When gaseous Ta(NH2)3 (name: triamidotantalum) is calculated with binary-encounter-Bethe (BEB) theory on Hartree-Fock orbitals with an ωB97M-V threshold (remark: not checked against measurements; Hartree-Fock's electronic state may differ from DFT's), the maximum total EI cross section is 13.9 Å² and the E(σ_max) for electron-impact ionization is 68 eV.
When the As_{Si}–C_{i} pair in diamond cubic silicon (total magnetic moment 1 μB for q = 0 and 0 μB for q = -1) is calculated with DD-r2SCAN (remark: it has rearranged away from the named sites), the configuration coordinate displacement ΔQ for the 0/-1 transition is 0.86 amu^½ Å and the maximum atomic displacement between charge states 0 and -1 is 0.05 angstrom.